Computed values

Compound & Symmetry & Case & Method & a-axis length [angstrom] & Lattice constant c [angstrom] & Density ρ [g cm⁻³] & Mean nearest-neighbour distance [angstrom] & Minimum first-shell coordination distance d$_{min}$ of Y [angstrom] & First-shell Y bond distance (max.) [angstrom] \\
\hline
Hf$_{2}$YZr & P-6m2 & under 1 GPa & PBEsol & 3.229 & 10.30 & 9.586 & 3.119 & 3.229 & 3.279 \\